Simulation summary

Q: What does PET-OMAD-S (machine-learned potential) give for LiIn in Fd-3m (on the lattice of LiCd)?
A: The lowest zone-center optical phonon frequency (negative if imaginary) is 149.6 1/cm.

Q: What does PET-OMat-S (machine-learned potential) give for tetragonal tungsten trioxide in P4/ncc, No. 130 (8 GPa)?
A: The lowest zone-center optical phonon frequency (negative if imaginary) is -74.81 1/cm.

Task: estimate the PET-MAD-S 1.6 (machine-learned potential) result for trigonal AlGaBN3 in P3m1, No. 156.
Answer: lowest zone-center optical phonon frequency (negative if imaginary) 150.2 1/cm

Q: What does SevenNet-l3i5 (machine-learned potential) give for rhombohedral HfSrP2 in R-3m, No. 166 (2 GPa)?
A: The lowest zone-center optical phonon frequency (negative if imaginary) is 84.03 1/cm.

Task: estimate the SevenNet-l3i5 (machine-learned potential) result for rhombohedral HgBaS2 in R-3m, No. 166.
Answer: lowest zone-center optical phonon frequency (negative if imaginary) 49.65 1/cm

Q: What does DFT-PBEsol give for tetragonal TaZrC2 in P4/mmm, No. 123?
A: The lowest zone-center optical phonon frequency (negative if imaginary) is 195.5 1/cm.

Task: estimate the DFT-PBEsol result for orthorhombic AlScYN3 in Imm2, No. 44.
Answer: lowest zone-center optical phonon frequency (negative if imaginary) -218.9 1/cm

Task: estimate the DFT-PBEsol result for Hf3Zr in Pmm2 (+2.4% biaxial strain in the (010) plane, other dimensions held).
Answer: lowest zone-center optical phonon frequency (negative if imaginary) 61.38 1/cm

Q: What does SevenNet-0 (machine-learned potential) give for hexagonal V2CO in P-6m2, No. 187 (remark: doubtful: it relaxed to a cell whose proportions differ from the given one's by over 8%)?
A: The lowest zone-center optical phonon frequency (negative if imaginary) is -301.9 1/cm.

Task: estimate the DFT-PBEsol result for cubic LiGa3 in Pm-3m, No. 221.
Answer: lowest zone-center optical phonon frequency (negative if imaginary) 97.20 1/cm

Task: estimate the MACE-MPA-0 (machine-learned potential) result for tetragonal FeRuTi2 in P4/mmm, No. 123.
Answer: lowest zone-center optical phonon frequency (negative if imaginary) 155.4 1/cm

Task: estimate the PET-OMat-S (machine-learned potential) result for trigonal TaSiC2 in P3m1, No. 156.
Answer: lowest zone-center optical phonon frequency (negative if imaginary) 44.95 1/cm